Computed values

formula & space group & case & theory & cell volume per atom [Å3/atom] \\
\hline
InGa6P4Sb3 & Cm & - & WC & 24.3 \\
YBiO2Se & Cmcm & (100) plane strained biaxially by +2.4% & r²SCAN & 18.6 \\
Ni3In4Sn & P4mm & - & GGA-PBEsol & 17.6 \\
TiMo3V2N6 & P3m1 & - & r²SCAN & 9.5 \\
MgIrRhAl & F-43m & (001) plane strained biaxially by +2% & LDA & 13.9 \\
HfTa3Nb3C7 & R3m & at 2.5 GPa & GGA-PBEsol & 11.1 \\
SnGe12Si & R3m & - & PET-OMat-S (machine-learned potential) & 24.5 \\
Sc6PtS2 & P-62m & - & PET-OMAD-S (machine-learned potential) & 18.4 \\